[DFT-PBEsol] Ca3Al2Te6 (space group R3), -1% biaxial strain in the (0001) plane: volume = 36.0 Å³/atom
[DD-RSH-CAM] ordered CdSe0.375Te0.625 (space group P3m1, no. 156): calculated smallest direct gap = 1.381 eV
[MS-B86bl] Cd3Sn3Se2Te4 (space group C2/m, no. 12): density of states within about 0.4 eV of the Fermi level = 0.205 states/eV per atom
[HISS] fluorite-type AuIn2, -1.6% uniaxial strain along [111]: lowest optical phonon at the zone centre (negative if imaginary) = 116.4 cm⁻¹
[DFT-PBEsol] ordered Cd0.5Zn0.5Al0.5In1.5O4 (space group R3m, no. 160): formation energy = -1.68 eV/atom
[LAK] Al6N5P (space group P31m), +1.2% biaxial strain in the (0001) plane: volume = 12.0 Å³/atom
[PET-OMAD-S (machine-learned potential)] ordered In0.75Al0.25As0.5P0.5 (space group Fmm2, no. 42): elastic Debye temperature = 278.3 K
[DFT (r2SCAN)] Ag2ScF5 (silver scandium fluoride) (space group Immm, no. 71): lowest optical phonon at the zone centre (negative if imaginary) = 72.03 cm⁻¹, mean electronic relative permittivity = 2.814, long-wavelength refractive index (mean over directions) = 1.677
[DFT-PBEsol] Pd-Co-In compound PdCoIn2 (space group Fm-3m, no. 225): volume = 16.0 Å³/atom
[DFT (r2SCAN)] CsLiHgF6 (cesium lithium mercury fluoride) (space group P312, no. 149): volume = 18.6 Å³/atom
[DFT-PBEsol] ordered ScIn0.5Ga0.5O3 (space group P-3m1, no. 164), at 6 GPa: lowest optical phonon at the zone centre (negative if imaginary) = 71.78 cm⁻¹
[DFT (r2SCAN)] Ir-Al compound IrAl5 (space group Pmmm, no. 47), +1.6% biaxial strain in the (010) plane: lattice constant a = 2.907 Å, lattice constant b = 3.737 Å, lattice constant c = 8.373 Å, density = 5.973 g/cm³, mean distance to the nearest neighbour = 2.685 Å, shortest distance from Ir to its first shell of neighbours = 2.698 Å